Simulation summary

r²SCAN+rVV10 predicts that Pt2O2(SeO3) (Cmc21, No. 36) has an E_form of -0.61 eV per atom. r²SCAN gives SrZr2O5 (P63, No. 173) an E_form of -3.53 eV per atom.